Calculated properties

formula & system & functional & remark & activation energy E$_{a}$ (reference: reactants adsorbed separately) [eV] \\
\hline
reaction Ru(cod)* + O* → Ru* + cyclo[CH(O)CH2CH2CHCHCH2CH2CH]* on Ru(0001) & cod: 1,5-cyclooctadiene & RPBE//rev-vdW-DF2 & the saddle is only one stage's, and another may be higher; the barrier may be too low, as DFT didn't follow the whole path; DFT didn't follow the whole path & 2.71 \\